{"compound": "α-Co", "space_group": "P6₃/mmc, hexagonal", "system": "Ta_{Co}, 1 out of 36", "method": "PBEsol", "lattice constant a [Å]": 2.470, "lattice constant c [Å]": 3.988, "mean distance from the doped site to its 12 nearest neighbours [Å]": 2.519, "change in volume per atom [%]": 1.486}
{"compound": "In₃Ag₇", "space_group": "C2/m, monoclinic", "method": "PET-OMat-S (machine-learned potential)", "bulk modulus [GPa]": 69}
{"compound": "Sn₅CdTeS₅", "space_group": "Cm, monoclinic", "method": "PBEsol", "volume [Å³/atom]": 24.6}
{"compound": "GaCdNO (110)", "space_group": "Pca2₁, orthorhombic", "system": "8.9 Å thin film", "method": "SevenNet-l3i5 (machine-learned potential)", "surface energy [J/m2]": 1.24}